Simulation summary

The Pd_Si defect in 4H-carborundum (lattice site of multiplicity 2 and Wyckoff letter b, bonded to 4 C, bond lengths averaging 1.89 Å) was studied in r2SCAN, where its distance from the Pd atom to its nearest neighbour, C (charge -1) equals 2.09 Å, its displacement of the Pd atom from the lattice site (charge -1) equals 0.01 Å, its distance from the Pd atom to its nearest neighbour, C (charge -2) equals 2.10 Å and its displacement of the Pd atom from the lattice site (charge -2) equals 0.03 Å.